DFT results

* LuPtSn (P-62m): PBEsol enthalpy of formation -1.07 eV per atom
* cubic ordered Mg0.9375Zn0.0625S (I-43m, #217): r2SCAN V/N 22.5 Å^3/atom
* monoclinic B16Co15Cu (Pm, #6), no spin: r2SCAN ρ_calc 7.62 g/cm^3, atomisation energy per atom 5.68 eV per atom, DOS at the Fermi level 0.215 per eV per atom
* hexagonal PbTe (P6_3/mmc, #194): r²SCAN+rVV10 enthalpy of formation -0.32 eV per atom [measured: PbTe (Fm-3m): formation enthalpy = -70.7 kJ/mol (298 K)]
* triclinic InMn2O6Sb (P-1, #2): r²SCAN+U calculated minimum direct band gap 1.16 eV
* tetragonal Al2GaInN4 (I-42m, #121): HSE06 calculated minimum direct band gap 3.13 eV, calculated E_g (with SOC) 3.12 eV
* monoclinic Gd2O6S (C2/c, #15): r²SCAN, with HSE06's ε∞ static k value 13.4
* rhombohedral La2O3 (R-3m, #166): r2SCAN shear modulus μ 36 GPa, Young's modulus 98 GPa